First-principles data

When an O atom (bonded to 3 In; 2.59 Å from the defect) at an O vacancy holding one H (charge -1; as H on metal; the missing O was bonded to 2 Ga; nearest metals Ga at 1.4 Å, Ga at 1.7 Å, Ga at 2.6 Å, In at 2.9 Å and In at 3.5 Å) in amorphous In-Ga oxide (In:Ga = 1:2) is calculated with r2SCAN meta-GGA (remark: not checked against measurements; a learned potential made the glass; metals trap two of the electrons, and in HSE06 such forms are almost never as stable as charge +1; without the cell's charged background, about 0.2 eV higher per unit of positive charge; with the core hole its sign may differ), the initial-state O 1s core-level shift (CLS) from the mean O binding energy in the defect-free film is -0.61 eV and the O 1s binding energy shift without final-state effects, relative to the same atom in the absence of the defect is -0.18 eV.

We ran ωB97X-D3(BJ) on the pre-reaction complex of the gas-phase ligand exchange TiH3Br + BH3 → TiH4 + BH2Br (singlet) and found that its relative entropy at 298 K and 1 bar (vs. separated reactants) is -144.7 J/(mol K), its Ti–B bond length (additional bond between the reactants) is 2.10 angstrom, its Mayer bond order for the additional inter-reactant Ti-B bond is 0.64, its Ti–H bond length (additional bond between the reactants) is 1.93 angstrom, its Mayer bond order for the additional inter-reactant Ti-H bond is 0.29 and its H–B bond length (additional bond between the reactants) is 1.27 angstrom.

We ran ωB97X-D3(BJ) on the transition state of the gas-phase ligand exchange Ta(N(CH3)2)5 + SiH2Cl2 → TaH(N(CH3)2)4 + SiHCl2N(CH3)2 (singlet path, step 2 of 2) and found that its magnitude of the imaginary vibrational frequency is 118 cm⁻¹, its Ta–Si bond length (additional bond between the reactants) is 2.88 angstrom, its Mayer bond order for the additional inter-reactant Ta-Si bond is 0.21, its N–Si bond length (additional bond between the reactants) is 2.54 angstrom, its Mayer bond order for the additional inter-reactant N-Si bond is 0.24 and its Hirshfeld charge of the first reactant fragment is 0.29 e.

When a single Pt adatom on Pt(111) under 3% of biaxial tension is calculated with DFT (PBEsol), the nearest Pt neighbor distance in the transition-state geometry of the most favorable hop is 2.47 angstrom, the transition-state height above the clean surface's topmost atom, for the lowest-barrier hop is 1.75 angstrom, the Bader charge at the saddle point for the most favorable hop is -0.06 e and the abs(ms) of the adatom from Hirshfeld partitioning, saddle point of the lowest-barrier hop is 0.00 μ_B.

We ran HSE06 on r²SCAN geometries on an O atom (bonded to 3 Ga; 3.52 Å from the defect) at interstitial H (charge +1; as a hydroxyl; nearest metals Ga at 2.3 Å, Ga at 2.4 Å, Ga at 2.7 Å, Ga at 2.9 Å and Ga at 3.0 Å) in amorphous Ga-Zn-O with Ga:Zn = 5:1 (remark: such values missed their lab check; a learned potential made the glass) and found that its NQCC C_Q for ¹⁷O is 4.80 MHz.

We ran HSE06 on r²SCAN geometries on an O atom (bonded to 2 In and 1 Zn; 2.90 Å from the defect) at an O vacancy (charge 0; the missing O was bonded to 2 In and 2 Zn; nearest metals In at 1.6 Å, Zn at 1.9 Å, In at 2.2 Å, Zn at 2.7 Å and In at 3.8 Å) in amorphous In-Zn-O with In:Zn = 5:1 (remark: such values missed their lab check; a learned potential made the glass; it may ionize in a larger cell) and found that its NQCC C_Q for ¹⁷O is 5.42 MHz.

We ran r2SCAN meta-GGA on an Ru atom dissolved interstitially in amorphous SrTiO3 (charge +2, Fermi level at mid-gap, mean over cells' lowest sites) (remark: not checked against measurements; a learned potential made the glass) and found that its E_sol vs. bulk Ru is 1.61 eV and its E_sol (ref. free Ru atom) is -4.66 eV.

When an O atom (bonded to H and C, and to Ta of the surface) of intact adsorbed EtCOOH on bare cubic TaN(100), distorted (coverage 0.65 per nm²) is calculated with RPBE ΔSCF on r²SCAN+rVV10 geometries (remark: its lab check passed, but had no case like this; the thin slab distorts; the surface is metastable, as it has a lower form; the slab is probably too thin, so it may be 0.4 eV off; at best metastable, as a reacted form is lower), the EB(O 1s) (EF = 0, calibrated to one experimental line) is 533.61 eV.

We ran rev-vdW-DF2 on the reaction cyclo[CH(SiH3)CHCHCHCH]* → (Cp)* + SiH3* on Si-terminated HfSi(210) (axes b < c < a) (remark: this method missed its lab check) and found that its activation energy from the adsorbed reactant is 0.43 eV and its apparent activation energy relative to the gas-phase reactant is -1.51 eV.

When Nb on Si's site in HfSiO4 [I41/amd] is calculated with HSE06 hybrid DFT (remark: less sure for a partly filled d or f shell; an unsure finite-size correction; the carriers may be the host's own; a charge may not be stable; the host's gap may be too narrow; this method missed its lab check), the (−4/−5) level relative to the valence band maximum is 6.93 eV and the (−4/−5) level's depth below the conduction band minimum is 0.32 eV.

When the reaction ZrHF3* → ZrF3* + H* on Al-terminated D023-ZrAl3(110) is calculated with rev-vdW-DF2, the Zr-H separation at the saddle point for the dissociating bond is 2.82 angstrom, the imaginary frequency of the transition state (magnitude, rigid slab) is 398 cm⁻¹, the q_Bader(ads) at the TS is -1.38 e and the ZPE(TS) − ZPE(reactant state) is -0.07 eV.

When Zn_i at the Ga-terminated core of the Lomer dislocation in GaAs [F-43m, cubic] (Burgers vector 1/2⟨110⟩, line along ⟨110⟩, glide plane (001), core structure: 5/7 ring, one defect per 16.0 Å of line) is calculated with dielectric-dependent r²SCAN hybrid on r²SCAN geometries (remark: the same calculation in r2SCAN missed its lab check in Si; may be much too strong, as the cell's other dislocations add to the shear; includes the potential of a charged line, which depends on the cell; the crystal between the cell's cores is strongly sheared), the defect–dislocation binding energy for q = +2, positive for attraction is 1.46 eV.